| Formula | Space group | Case | Theory | Remark | Result |
|---|---|---|---|---|---|
| LuRuB4 | Pbam, #55 | point defect C_B (site 1 of 4), 6.25% C-doped | r²SCAN | - | density of states within about 0.4 eV of the Fermi energy 0.214 states/eV per atom |
| Hg2Zn2S3Se | P3m1, #156 | point defect V_S^{0} (next to 1 Hg and 3 Zn), 32-site supercell | r²SCAN | - | average nearest-neighbor outward relaxation at the defect site -0.149 Å; largest displacement of a host atom 1.692 Å |
| In2Ga2TeSe3 | - | sheet | PET-MAD-S 1.6 (machine-learned potential) | - | ΔHf -0.59 eV/atom |
| B3N2P | P3m1 | O substituting for N (site 1 of 2), 25% O | PBE | - | density of states within about 0.4 eV of the Fermi energy 0.065 states/eV per atom |
| HfZrTaS6 | Cm, #8 | - | PBE+D3(BJ) | - | mean interlayer distance 5.746 Å |
| ordered AlP0.5As0.5 | P3m1, #156 | point defect Ge_Al (site 3 of 6), 1 out of 24 | PBE | doubtful: the moment doesn't fit the electron count, so bands are partly filled on this k-mesh | theoretical largest gap near EF 0.542 eV; theoretical HOMO-LUMO energy gap ΔEHL 0.000 eV |
| (010) ordered Hf0.5Ti0.5O2 surface | P21212, #18 | 10.2 Å thick | PBE | - | ionization potential (IP) 6.74 eV |
| ordered Ca2Si0.5Ge0.5 | P4/mmm, #123 | point defect As_Ge, 1 out of 4 | PBEsol | - | ΔE_sub -1.20 eV |